Calculated properties

At the PBE+D3(BJ) level, a two-dimensional (2D) nanosheet of Pt4Se3S3Te2 shows a ΔE_mix vs. isostructural 2D Pt2Se3Te and 2D Pt2S3Te of 2.177 meV per atom.